First-principles data

Boltzmann equation in PET-MAD, on a structure that the potential relaxed and DFT didn't run on intermetallic RbKPtBi2 (#63), temperature: 300 finished: orientationally averaged κ_ph at T = 300 K from the BTE with MLIP force constants = 0.31 W m⁻¹ K⁻¹, MLIP-BTE lattice thermal conductivity κ_L in the best-conducting direction at 300 K = 0.37 W m⁻¹ K⁻¹, κ_L along the lowest-κ direction at 300 K (MLIP, BTE) = 0.26 W m⁻¹ K⁻¹, MLIP-based Boltzmann-transport lattice thermal conductivity anisotropy (highest/lowest direction) at 300 K = 1.42, MLIP-BTE average κ_lat at 300 K with no isotope scattering = 0.31 W m⁻¹ K⁻¹, MLIP-predicted mean relative line width of the phonon modes at 300 K from the Peierls-Boltzmann equation = 6.8 %